Crystal, Symmetry, Case, Theory, Result
cubic Rn, Im-3m, P = 6 GPa, HSE06+D3, computed electronic band gap 5.71 eV
orthorhombic La2NaO3H, Immm, -, DFT (r2SCAN), computed direct band gap 3.047 eV